Simulation summary

r²SCAN+U gives Na2CuHgF6 in P21/c an average QTAIM atomic volume of Na of 8.3 Å3, an average QTAIM atomic volume of Cu of 9.5 Å3, an average QTAIM atomic volume of Hg of 18.8 Å3 and an average QTAIM atomic volume of F of 14.8 Å3.
r²SCAN+rVV10 gives C10H4O2S4 in P-1 an average QTAIM atomic volume of C of 9.5 Å3, an average QTAIM atomic volume of H of 6.1 Å3, an average QTAIM atomic volume of O of 18.1 Å3 and an average QTAIM atomic volume of S of 24.0 Å3.
r²SCAN+U predicts that MgIn6WO12 in P-1 has an average QTAIM atomic volume of Mg of 4.4 Å3, an average QTAIM atomic volume of In of 12.4 Å3, an average QTAIM atomic volume of W of 11.5 Å3 and an average QTAIM atomic volume of O of 13.5 Å3.
r²SCAN+rVV10 predicts that PbTeS3 in Pnma has an average QTAIM atomic volume of Pb of 24.5 Å3, an average QTAIM atomic volume of Te of 20.0 Å3 and an average QTAIM atomic volume of S of 26.1 Å3.
r²SCAN+U predicts that Ra2CdNpO6 in Fm-3m has an average QTAIM atomic volume of Ra of 26.6 Å3, an average QTAIM atomic volume of Cd of 13.7 Å3, an average QTAIM atomic volume of Np of 13.4 Å3 and an average QTAIM atomic volume of O of 14.0 Å3.
r2SCAN predicts that Rh4PtIn5 in P4/mmm has an average QTAIM atomic volume of Rh of 18.0 Å3, an average QTAIM atomic volume of Pt of 20.6 Å3 and an average QTAIM atomic volume of In of 14.9 Å3.
r2SCAN predicts that Hf2Zr2Pd in C2/m has an average QTAIM atomic volume of Hf of 20.9 Å3, an average QTAIM atomic volume of Zr of 18.9 Å3 and an average QTAIM atomic volume of Pd of 24.0 Å3.
r2SCAN predicts that Ca3AgAl3Si2 in P-62m has an average QTAIM atomic volume of Ca of 13.6 Å3, an average QTAIM atomic volume of Ag of 30.0 Å3, an average QTAIM atomic volume of Al of 15.6 Å3 and an average QTAIM atomic volume of Si of 33.8 Å3.
r2SCAN predicts that Cs2NpNb3O12 in R-3m has an average QTAIM atomic volume of Cs of 38.1 Å3, an average QTAIM atomic volume of Np of 13.1 Å3, an average QTAIM atomic volume of Nb of 8.9 Å3 and an average QTAIM atomic volume of O of 15.2 Å3.
r²SCAN+rVV10 predicts that C8H8ClIO in P21/c has an average QTAIM atomic volume of C of 10.1 Å3, an average QTAIM atomic volume of H of 5.5 Å3, an average QTAIM atomic volume of O of 14.9 Å3, an average QTAIM atomic volume of I of 44.0 Å3 and an average QTAIM atomic volume of Cl of 30.2 Å3.
r2SCAN gives Sm2Si2O7 in P21/c an average QTAIM atomic volume of Sm of 14.9 Å3, an average QTAIM atomic volume of Si of 2.7 Å3 and an average QTAIM atomic volume of O of 13.8 Å3.
r2SCAN predicts that CoIr5 in C2/m has an average QTAIM atomic volume of Co of 9.7 Å3 and an average QTAIM atomic volume of Ir of 14.6 Å3.
r2SCAN gives TiTaSnC in P-6m2 an average QTAIM atomic volume of Ti of 9.8 Å3, an average QTAIM atomic volume of Ta of 14.1 Å3, an average QTAIM atomic volume of Sn of 24.2 Å3 and an average QTAIM atomic volume of C of 12.5 Å3.
r2SCAN predicts that YZrCu in Cmcm has an average QTAIM atomic volume of Y of 17.3 Å3, an average QTAIM atomic volume of Zr of 22.9 Å3 and an average QTAIM atomic volume of Cu of 25.2 Å3.
r2SCAN predicts that K2NiF4-type Ba2RuO4 has an average QTAIM atomic volume of Ba of 22.6 Å3, an average QTAIM atomic volume of Ru of 10.5 Å3 and an average QTAIM atomic volume of O of 12.8 Å3.
r²SCAN+rVV10 gives CdClF in R-3m an average QTAIM atomic volume of Cd of 14.8 Å3, an average QTAIM atomic volume of Cl of 28.6 Å3 and an average QTAIM atomic volume of F of 12.8 Å3.
r2SCAN predicts that MgTi4Ir5 in P4/mmm has an average QTAIM atomic volume of Mg of 5.1 Å3, an average QTAIM atomic volume of Ti of 8.7 Å3 and an average QTAIM atomic volume of Ir of 21.8 Å3.
r2SCAN gives Hf4GaC2P in P-6m2 an average QTAIM atomic volume of Hf of 12.9 Å3, an average QTAIM atomic volume of Ga of 24.2 Å3, an average QTAIM atomic volume of C of 14.5 Å3 and an average QTAIM atomic volume of P of 20.7 Å3.
r2SCAN gives Nb2V4Zn3C3 in C2/c an average QTAIM atomic volume of Nb of 14.9 Å3, an average QTAIM atomic volume of V of 9.5 Å3, an average QTAIM atomic volume of Zn of 16.0 Å3 and an average QTAIM atomic volume of C of 10.6 Å3.
r²SCAN+rVV10 gives Sn2Se3 in R-3c an average QTAIM atomic volume of Sn of 20.0 Å3 and an average QTAIM atomic volume of Se of 32.2 Å3.
r2SCAN predicts that La2Co2GaC in Immm has an average QTAIM atomic volume of La of 22.9 Å3, an average QTAIM atomic volume of Co of 16.4 Å3, an average QTAIM atomic volume of Ga of 21.5 Å3 and an average QTAIM atomic volume of C of 13.3 Å3.
r²SCAN+U+rVV10 predicts that C5H12MnN2O9 in P-1 has an average QTAIM atomic volume of N of 12.6 Å3, an average QTAIM atomic volume of H of 2.1 Å3, an average QTAIM atomic volume of Mn of 10.4 Å3, an average QTAIM atomic volume of C of 7.4 Å3 and an average QTAIM atomic volume of O of 17.5 Å3.
r²SCAN+U gives Mn5SnO8 in P1 an average QTAIM atomic volume of Mn of 9.4 Å3, an average QTAIM atomic volume of Sn of 13.4 Å3 and an average QTAIM atomic volume of O of 13.2 Å3.
r2SCAN gives Mg2Rh4Zn2B in I4/mmm an average QTAIM atomic volume of Mg of 5.3 Å3, an average QTAIM atomic volume of Rh of 19.9 Å3, an average QTAIM atomic volume of Zn of 12.7 Å3 and an average QTAIM atomic volume of B of 6.8 Å3.